Calculated properties

crystal; symmetry; case; functional; distance from Ca to its nearest atom (at the core, charge +2) [Å]; Löwdin charge of Ca (at the core, charge +2) [e]; distance of its best site from the core's centre (charge +2) [Å]; excess Voronoi volume of its best site in the clean core (charge +2) [%]
silicon; Fd-3m, cubic; calcium interstitial at the 90° Shockley partial, Burgers vector 1/6⟨112⟩, line along ⟨110⟩, glide plane (111), core structure: glide set, with the double-period reconstruction, one defect per 15.4 Å of line; DFT (r2SCAN); 2.76; 1.76; 1.9; 3.4